Calculated properties

r²SCAN+rVV10 run on Zn2SnCl6 [#15] finished: mean Zn Bader volume = 12.6 Å^3, mean Sn Bader volume = 23.1 Å^3, mean Cl Bader volume = 31.5 Å^3
r²SCAN run on NbVGeC [#164] finished: mean Nb Bader volume = 12.8 Å^3, mean V Bader volume = 9.2 Å^3, mean Ge Bader volume = 19.1 Å^3, mean C Bader volume = 11.2 Å^3
r²SCAN run on Cu3GeS4 [#121] finished: mean Cu Bader volume = 13.2 Å^3, mean Ge Bader volume = 13.4 Å^3, mean S Bader volume = 22.7 Å^3
r²SCAN run on ZrZn11Ga [#12] finished: mean Zr Bader volume = 16.8 Å^3, mean Zn Bader volume = 14.5 Å^3, mean Ga Bader volume = 15.8 Å^3
r²SCAN run on LaYCuAg [#216] finished: mean La Bader volume = 23.6 Å^3, mean Y Bader volume = 18.2 Å^3, mean Cu Bader volume = 26.1 Å^3, mean Ag Bader volume = 29.6 Å^3
r²SCAN+rVV10 run on Fr2TiS3 [#63] finished: mean Fr Bader volume = 41.4 Å^3, mean Ti Bader volume = 9.6 Å^3, mean S Bader volume = 33.0 Å^3
r²SCAN run on MgPd5Au6 [#65] finished: mean Mg Bader volume = 5.4 Å^3, mean Pd Bader volume = 15.8 Å^3, mean Au Bader volume = 18.5 Å^3
r²SCAN run on La2SiC [#1] finished: mean La Bader volume = 23.7 Å^3, mean Si Bader volume = 33.7 Å^3, mean C Bader volume = 15.1 Å^3
r²SCAN run on TiNi2Au [#59] finished: mean Ti Bader volume = 9.3 Å^3, mean Ni Bader volume = 12.4 Å^3, mean Au Bader volume = 18.8 Å^3
r²SCAN+rVV10 run on HAsO2 [#33] finished: mean H Bader volume = 1.5 Å^3, mean As Bader volume = 17.7 Å^3, mean O Bader volume = 15.1 Å^3
r²SCAN run on PdPtSi [#189] finished: mean Pd Bader volume = 15.4 Å^3, mean Pt Bader volume = 18.6 Å^3, mean Si Bader volume = 9.2 Å^3
r²SCAN+U+rVV10 run on C4H17MnN3O10S [P-1] finished: mean N Bader volume = 15.4 Å^3, mean H Bader volume = 2.7 Å^3, mean Mn Bader volume = 10.2 Å^3, mean C Bader volume = 8.7 Å^3, mean O Bader volume = 18.3 Å^3, mean S Bader volume = 3.6 Å^3